Simulation summary

r2SCAN meta-GGA gives Ba3NbSn2O9 (space group P-3m1) a theoretical band gap of 0.00 eV. DFT (PBEsol) predicts that Rb2LiTeH (space group P4/mmm) has a lowest optical phonon at the zone centre (negative if imaginary) of -462.1 cm⁻¹, a mean electronic relative permittivity of 4.657 and a long-wavelength refractive index (mean over directions) of 2.158. HSE06 hybrid DFT gives In5Sn (space group C2/m) a volume of 26.8 Å³/atom. PET-OMat-S (machine-learned potential) predicts that ScTi2Zn6 (space group P6/mmm) has a volume of 16.0 Å³/atom. PBEsol+SOC predicts that Mn2RhB2 (space group Cmmm) has a net moment of 1.11 μB/atom. PET-OMAD-S (machine-learned potential) predicts that LaNiC2 (space group Amm2) has a bulk modulus of 142 GPa. DFT (PBEsol) gives Ba3Hf2ZrO9 (space group P-3m1) an elastic constant C33 of 287.2 GPa, an elastic constant C44 of 114.5 GPa, a Poisson's ratio (Hill average) of 0.244, a longitudinal speed of sound in a polycrystal of 6.296 km/s, a transverse speed of sound in a polycrystal of 3.663 km/s and an elastic Debye temperature of 496.7 K. DFT (PBEsol) gives Ti2Au3Ag (space group P4mm) (remark: without LO-TO splitting) a top optical phonon of 259 cm-1.